[r2SCAN+U] Ca2 Mn1 O6 W1 in R3, at 300 K: a-axis lattice thermal conductivity = 4.0 W m⁻¹ K⁻¹, lattice thermal conductivity κ_l in the b direction = 4.0 W m⁻¹ K⁻¹, lattice part of the thermal conductivity along c = 3.3 W m⁻¹ K⁻¹
[r²SCAN] Ge1 O6 Ta2 in Cc, at 300 K: phonon thermal conductivity (κ_ph) = 5.5 W m⁻¹ K⁻¹, lattice thermal conductivity without isotope scattering = 5.5 W m⁻¹ K⁻¹, phonon thermal conductivity for a grain size of 100 nm = 3.4 W m⁻¹ K⁻¹, lattice thermal diffusivity = 2.2 mm²/s, ρc_v = 2.52 MJ/(m³ K), mode-heat-capacity-weighted average anharmonic linewidth as a percentage of frequency = 2.4
[r2SCAN+rVV10] Hf1 In3 Sc3 Se8 in R-3m, at 300 K: a-axis lattice thermal conductivity = 0.99 W m⁻¹ K⁻¹, lattice thermal conductivity κ_l in the b direction = 0.99 W m⁻¹ K⁻¹, lattice part of the thermal conductivity along c = 0.42 W m⁻¹ K⁻¹
[r2SCAN+rVV10] Li1 Sb1 Sr1 in Pnma, at 600 K: phonon thermal conductivity (κ_ph) = 1.5 W m⁻¹ K⁻¹, lattice thermal conductivity without isotope scattering = 1.6 W m⁻¹ K⁻¹, phonon thermal conductivity for a grain size of 100 nm = 1.3 W m⁻¹ K⁻¹, lattice thermal diffusivity = 1.0 mm²/s, ρc_v = 1.50 MJ/(m³ K), mode-heat-capacity-weighted average anharmonic linewidth as a percentage of frequency = 5.1
[r2SCAN+U+rVV10] Cl3 Fe1 in P312, at 600 K: phonon thermal conductivity (κ_ph) = 1.7 W m⁻¹ K⁻¹, lattice thermal conductivity without isotope scattering = 1.7 W m⁻¹ K⁻¹, phonon thermal conductivity for a grain size of 100 nm = 1.5 W m⁻¹ K⁻¹, lattice thermal diffusivity = 0.98 mm²/s, ρc_v = 1.75 MJ/(m³ K), mode-heat-capacity-weighted average anharmonic linewidth as a percentage of frequency = 6.6
[r²SCAN] Be2 Ca1 N2 in I4/mcm, at 300 K: a-axis lattice thermal conductivity = 19 W m⁻¹ K⁻¹, lattice thermal conductivity κ_l in the b direction = 19 W m⁻¹ K⁻¹, lattice part of the thermal conductivity along c = 7.8 W m⁻¹ K⁻¹
[r²SCAN] F4 Hf1 in P21/c, at 600 K: a-axis lattice thermal conductivity = 2.8 W m⁻¹ K⁻¹, lattice thermal conductivity κ_l in the b direction = 2.8 W m⁻¹ K⁻¹, lattice part of the thermal conductivity along c = 2.3 W m⁻¹ K⁻¹
[r2SCAN+U] Co1 O6 Pt1 Ru1 in P-31c, at 300 K (remark: metallic, and in good metals electrons carry most of the heat; the lattice part leaves out scattering by electrons, so may be too high): a-axis lattice thermal conductivity = 10 W m⁻¹ K⁻¹, lattice thermal conductivity κ_l in the b direction = 10 W m⁻¹ K⁻¹, lattice part of the thermal conductivity along c = 6.4 W m⁻¹ K⁻¹
[r²SCAN] CdZnS2 in Cm, at 300 K: a-axis lattice thermal conductivity = 8.3 W m⁻¹ K⁻¹, lattice thermal conductivity κ_l in the b direction = 9.9 W m⁻¹ K⁻¹, lattice part of the thermal conductivity along c = 9.2 W m⁻¹ K⁻¹
[r²SCAN] Ag2 F8 Zn1 in P21/c, at 300 K: a-axis lattice thermal conductivity = 2.3 W m⁻¹ K⁻¹, lattice thermal conductivity κ_l in the b direction = 1.0 W m⁻¹ K⁻¹, lattice part of the thermal conductivity along c = 1.9 W m⁻¹ K⁻¹
[r²SCAN] As1 P1 Ru1 in P2/m, at 600 K: a-axis lattice thermal conductivity = 13 W m⁻¹ K⁻¹, lattice thermal conductivity κ_l in the b direction = 14 W m⁻¹ K⁻¹, lattice part of the thermal conductivity along c = 13 W m⁻¹ K⁻¹
[r2SCAN+U] Al1 Mo1 O6 V1 in P42nm, at 600 K: phonon thermal conductivity (κ_ph) = 3.9 W m⁻¹ K⁻¹, lattice thermal conductivity without isotope scattering = 3.9 W m⁻¹ K⁻¹, phonon thermal conductivity for a grain size of 100 nm = 3.3 W m⁻¹ K⁻¹, lattice thermal diffusivity = 1.0 mm²/s, ρc_v = 3.79 MJ/(m³ K), mode-heat-capacity-weighted average anharmonic linewidth as a percentage of frequency = 7.8
[r2SCAN+rVV10] Ca3 S1 Te2 in P-3m1, at 600 K: a-axis lattice thermal conductivity = 2.2 W m⁻¹ K⁻¹, lattice thermal conductivity κ_l in the b direction = 2.2 W m⁻¹ K⁻¹, lattice part of the thermal conductivity along c = 2.2 W m⁻¹ K⁻¹
[r2SCAN+rVV10] Mg1 Te2 Zn1 in P-4m2, at 300 K: phonon thermal conductivity (κ_ph) = 12 W m⁻¹ K⁻¹, lattice thermal conductivity without isotope scattering = 12 W m⁻¹ K⁻¹, phonon thermal conductivity for a grain size of 100 nm = 4.9 W m⁻¹ K⁻¹, lattice thermal diffusivity = 9.2 mm²/s, ρc_v = 1.28 MJ/(m³ K), mode-heat-capacity-weighted average anharmonic linewidth as a percentage of frequency = 0.93
[r2SCAN+rVV10] Cl3 Zr1 in C2/m, at 300 K: phonon thermal conductivity (κ_ph) = 2.2 W m⁻¹ K⁻¹, lattice thermal conductivity without isotope scattering = 2.3 W m⁻¹ K⁻¹, phonon thermal conductivity for a grain size of 100 nm = 1.7 W m⁻¹ K⁻¹, lattice thermal diffusivity = 1.5 mm²/s, ρc_v = 1.51 MJ/(m³ K), mode-heat-capacity-weighted average anharmonic linewidth as a percentage of frequency = 2.1
[r²SCAN] Ag1 Cu1 Ga2 O4 in P-6m2, at 300 K: phonon thermal conductivity (κ_ph) = 23 W m⁻¹ K⁻¹, lattice thermal conductivity without isotope scattering = 23 W m⁻¹ K⁻¹, phonon thermal conductivity for a grain size of 100 nm = 13 W m⁻¹ K⁻¹, lattice thermal diffusivity = 8.0 mm²/s, ρc_v = 2.84 MJ/(m³ K), mode-heat-capacity-weighted average anharmonic linewidth as a percentage of frequency = 1.6